First-principles data

Zn3InBiSe6 (space group R3), on the lattice of Zn3TlInSe6 / DFT (PBEsol) / directional harmonic mean hole mass ⟨1/m_h*⟩⁻¹ 0.579 m₀
NaBrF2 (space group R-3m, rhombohedral) / PBEsol+D3 / directional harmonic mean hole mass ⟨1/m_h*⟩⁻¹ 1.285 m₀
La4Ti3O12 (space group R-3) / DFT (PBEsol) / directional harmonic mean hole mass ⟨1/m_h*⟩⁻¹ 1.250 m₀
Zn2CdSnO4 (space group Imm2, orthorhombic) / SCAN / directional harmonic mean hole mass ⟨1/m_h*⟩⁻¹ 0.445 m₀
As4SO7 (space group P-1, triclinic), at 6 GPa / rev-vdW-DF2 / directional harmonic mean hole mass ⟨1/m_h*⟩⁻¹ 1.084 m₀
K3NaNb4O12 (space group Im-3m), -2.4% biaxial strain in the (111) plane / DFT (PBEsol) (remark: doubtful) / directional harmonic mean hole mass ⟨1/m_h*⟩⁻¹ 1.470 m₀
Mg2Pb2ZnSe5 (space group Imm2) / DFT (r2SCAN) (remark: doubtful) / directional harmonic mean hole mass ⟨1/m_h*⟩⁻¹ 0.610 m₀
PbP2O6F2 (space group P-3, trigonal) / rev-vdW-DF2 (remark: doubtful) / directional harmonic mean hole mass ⟨1/m_h*⟩⁻¹ 4.634 m₀
SrSnSe2 (space group Cm, monoclinic) / DFT (PBEsol) (remark: doubtful: the gap is so narrow that the bands may be inverted) / directional harmonic mean hole mass ⟨1/m_h*⟩⁻¹ 0.114 m₀
triclinic Ag2Mo2O7, +1% biaxial strain in the (100) plane / DFT (PBEsol) (remark: doubtful) / directional harmonic mean hole mass ⟨1/m_h*⟩⁻¹ 1.890 m₀
Cs2TlAlCl6 (space group Fm-3m, cubic) / DFT (r2SCAN) / directional harmonic mean hole mass ⟨1/m_h*⟩⁻¹ 1.337 m₀
Cs3TaO4 (space group Imm2, orthorhombic) / DFT (r2SCAN) (remark: doubtful) / directional harmonic mean hole mass ⟨1/m_h*⟩⁻¹ 4.633 m₀
NaBaTiBiO6 (space group F-43m, cubic) / DFT-LDA (remark: doubtful) / directional harmonic mean hole mass ⟨1/m_h*⟩⁻¹ 1.271 m₀
ordered Mg0.125Cd0.75Zn0.125S (space group P-42m, tetragonal), at 4 GPa / GLLB-SC / directional harmonic mean hole mass ⟨1/m_h*⟩⁻¹ 0.467 m₀
ordered In0.6Al0.4P0.2Sb0.8 (space group C2, monoclinic), +3% biaxial strain in the (001) plane, other dimensions held / DFT (r2SCAN) / directional harmonic mean hole mass ⟨1/m_h*⟩⁻¹ 0.076 m₀ / mean in-plane stress (negative in compression) 3.272 GPa
Na5HCl4 (space group I4/mmm) / DFT (PBEsol) / directional harmonic mean hole mass ⟨1/m_h*⟩⁻¹ 2.860 m₀ / shear modulus (VRH average) 15.45 GPa / Hill-averaged Young's modulus 38.46 GPa / C11 44.75 GPa / C12 19.94 GPa
FeNb2S6 (space group Cm, monoclinic), +0.8% uniaxial strain along [010] / r2SCAN+rVV10 (remark: doubtful) / directional harmonic mean hole mass ⟨1/m_h*⟩⁻¹ 2.360 m₀
AlZn2SbO6 (space group R3, rhombohedral), on the lattice of ScZn2SbO6 / DFT (r2SCAN) / directional harmonic mean hole mass ⟨1/m_h*⟩⁻¹ 2.528 m₀
wurtzite MgTe (space group P63mc), +1.8% shear strain between [1-100] and [11-20] / TASK / directional harmonic mean hole mass ⟨1/m_h*⟩⁻¹ 0.613 m₀
BaBi2HfO6 (space group R3), +0.75% shear strain between [0001] and [1-100] / DFT (r2SCAN) (remark: doubtful) / directional harmonic mean hole mass ⟨1/m_h*⟩⁻¹ 2.064 m₀
MgZn2F6 (space group P-31m) / DFT (PBEsol) / directional harmonic mean hole mass ⟨1/m_h*⟩⁻¹ 2.147 m₀
P4SO6 (space group P21/c), at 3 GPa / DFT-LDA / directional harmonic mean hole mass ⟨1/m_h*⟩⁻¹ 0.676 m₀
CsHgN3O6 (space group R3, rhombohedral) / rSCAN (remark: doubtful) / directional harmonic mean hole mass ⟨1/m_h*⟩⁻¹ 1.327 m₀
CO2 (space group P6222) / rev-vdW-DF2 (remark: doubtful) / directional harmonic mean hole mass ⟨1/m_h*⟩⁻¹ 1.698 m₀
chalcopyrite CuBSe2 (space group I-42d, tetragonal), +1% biaxial strain in the (100) plane, other dimensions held / DFT (PBEsol) / directional harmonic mean hole mass ⟨1/m_h*⟩⁻¹ 0.335 m₀ / median photon energy of the optical transitions 4.401 eV / total energy per atom referenced to zero strain 2.187 meV atom⁻¹ / mean in-plane stress (negative in compression) 2.135 GPa
C6H7N3O3 (space group P21/c, monoclinic), -0.8% biaxial strain in the (001) plane / rVV10 (remark: doubtful) / directional harmonic mean hole mass ⟨1/m_h*⟩⁻¹ 5.401 m₀
CoSb2O6 (space group P-31m, trigonal) / N12 (remark: doubtful) / directional harmonic mean hole mass ⟨1/m_h*⟩⁻¹ 7.772 m₀
ordered Zn2Sn0.5Si0.5O4 (space group P3m1, trigonal) / DFT (PBEsol) (remark: doubtful) / directional harmonic mean hole mass ⟨1/m_h*⟩⁻¹ 1.460 m₀
MgPb2SnS4 (space group C2/m, monoclinic) / DFT-LDA (remark: doubtful: the gap is so narrow that the bands may be inverted) / directional harmonic mean hole mass ⟨1/m_h*⟩⁻¹ 0.220 m₀
CsAu (space group Pm-3m, cubic), at 8 GPa / rev-vdW-DF2 / directional harmonic mean hole mass ⟨1/m_h*⟩⁻¹ 0.046 m₀
CF2OS (space group P21/c, monoclinic), -2.25% biaxial strain in the (010) plane, other dimensions held / rVV10 (remark: doubtful) / directional harmonic mean hole mass ⟨1/m_h*⟩⁻¹ 2.821 m₀
Ga2Se3 (space group P61), +0.5% biaxial strain in the (10-10) plane / DFT (r2SCAN) / directional harmonic mean hole mass ⟨1/m_h*⟩⁻¹ 0.616 m₀ / total energy per atom referenced to zero strain 0.224 meV atom⁻¹ / mean in-plane stress (negative in compression) 0.422 GPa